{"compound": "thallium chromium chloride (TlCr2Cl6)", "space_group": "P21/m", "method": "r2SCAN+U+rVV10", "normalized first moment of the occupied Cl 3p projected density of states about E_F [eV]": -4.31}
{"compound": "barium silver hafnium sulfide (Ba2AgHfS5)", "space_group": "Cmc21", "method": "r2SCAN+rVV10", "normalized first moment of the occupied S 3p projected density of states about E_F [eV]": -2.17}
{"compound": "LiAg2NpS4", "space_group": "P2/m", "method": "r²SCAN", "normalized first moment of the occupied S 3p projected density of states about E_F [eV]": -3.05}
{"compound": "Ca2GaBiAs", "space_group": "P21/m", "method": "r2SCAN+rVV10", "normalized first moment of the occupied Bi 6p projected density of states about E_F [eV]": -2.40, "arsenic 4s occupation number per atom": 1.7, "normalized first moment of the occupied As 4s projected density of states about E_F [eV]": -10.67, "arsenic 4p occupation number per atom": 4.5, "normalized first moment of the occupied As 4p projected density of states about E_F [eV]": -2.41}
{"compound": "Ag2AsSe5", "space_group": "P1", "method": "r2SCAN+rVV10", "normalized first moment of the occupied Se 4p projected density of states about E_F [eV]": -3.23}
{"compound": "UNi2SiC", "space_group": "Cmcm", "method": "r²SCAN", "normalized first moment of the occupied Si 3p projected density of states about E_F [eV]": -3.83, "carbon 2p occupation number per atom": 3.1, "normalized first moment of the occupied C 2p projected density of states about E_F [eV]": -3.30}
{"compound": "strontium tin arsenide (SrSn2As2)", "space_group": "R-3m", "method": "r2SCAN+rVV10", "normalized first moment of the occupied As 4p projected density of states about E_F [eV]": -3.34}
{"compound": "ytterbium iron phosphide (YbFe5P3)", "space_group": "Pnma", "method": "r²SCAN", "normalized first moment of the occupied P 3p projected density of states about E_F [eV]": -5.01}
{"compound": "platinum aluminum telluride (PtAlTe4)", "space_group": "C2/m", "method": "r2SCAN+rVV10", "normalized first moment of the occupied Te 5p projected density of states about E_F [eV]": -3.01}
{"compound": "La6As2TeS3", "space_group": "C2/m", "method": "r2SCAN+rVV10", "normalized first moment of the occupied As 4p projected density of states about E_F [eV]": -2.58, "tellurium 5s occupation number per atom": 1.5, "normalized first moment of the occupied Te 5s projected density of states about E_F [eV]": -12.09, "tellurium 5p occupation number per atom": 4.3, "normalized first moment of the occupied Te 5p projected density of states about E_F [eV]": -3.83, "sulfur 3p occupation number per atom": 4.5}
{"compound": "Y5Sb4As", "space_group": "I4/mmm", "method": "r2SCAN+rVV10", "normalized first moment of the occupied As 4s projected density of states about E_F [eV]": -10.44, "arsenic 4p occupation number per atom": 4.0, "normalized first moment of the occupied As 4p projected density of states about E_F [eV]": -2.35}
{"compound": "Sr3Ca2LaTe6", "space_group": "C2/m", "method": "r2SCAN+rVV10", "normalized first moment of the occupied Te 5p projected density of states about E_F [eV]": -3.69}
{"compound": "La4SnSeS2", "space_group": "P2/m", "method": "r2SCAN+rVV10", "normalized first moment of the occupied Sn 5p projected density of states about E_F [eV]": -1.33, "selenium 4p occupation number per atom": 4.5, "normalized first moment of the occupied Se 4p projected density of states about E_F [eV]": -4.00, "sulfur 3p occupation number per atom": 4.5, "normalized first moment of the occupied S 3p projected density of states about E_F [eV]": -4.44}
{"compound": "BaZrAs2", "space_group": "R-3m", "method": "r2SCAN+rVV10", "normalized first moment of the occupied As 4p projected density of states about E_F [eV]": -2.19}
{"compound": "barium gold aluminum selenide (BaAu2AlSe4)", "space_group": "I222", "method": "r2SCAN+rVV10", "normalized first moment of the occupied Se 4p projected density of states about E_F [eV]": -2.66}
{"compound": "silver gallium selenide (Ag2GaSe3)", "space_group": "Cc", "method": "r2SCAN+rVV10", "normalized first moment of the occupied Se 4p projected density of states about E_F [eV]": -2.80}